Computed values

CsSnSbBr$_{6}$ [P312], (11$\bar{2}$0) surface, 3.7 Å film / hybrid DFT (HSE06) / ionization potential (IP): 6.4 eV
BaTiS4 [C2/c], (001) surface, 11.1 Å film / DFT (r2SCAN) / ionization potential (IP): 5.4 eV
SrMgH$_{4}$ [Cmc2$_{1}$], (010) surface, 19.9 Å film / sX-LDA / ionization potential (IP): 5.4 eV
GaVO$_{4}$ [C2/m], (001) surface, 12.4 Å film / HISS / ionization potential (IP): 8.5 eV